Computed values

We ran r2SCAN on the (001) surface of perovskite CaPbO3 (2 O termination above O, from the bulk band edges) and found that its E_vac − E_CBM is 4.99 eV. We ran HSE06 on the (010) surface of La5Gd3O12 (P1) (Gd termination above 2 O, from the bulk band edges) and found that its E_vac − E_VBM is 5.09 eV. We ran r²SCAN with HSE06 band edges on a barium vacancy defect in BaAg2MgV2O8 (P-3) (remark: further charges may be stable) and found that its (-/2-) thermodynamic transition level above the valence band edge is 1.14 eV and its (-/2-) thermodynamic transition level below the conduction band edge is 3.29 eV. We ran r2SCAN on a vacancy of Ge next to a vacancy of O in rutile GeO2 (P42/mnm) (remark: the host may rearrange around v_Ge–v_O(+1); v_Ge–v_O can rearrange into a lower defect; the host may rearrange around v_Ge(-1); v_Ge can rearrange into a lower defect) and found that its association energy for (Vac(Ge)-Vac(O))^• formed from Vac(Ge)′ + Vac(O)^•• (positive means attraction) is 2.94 eV.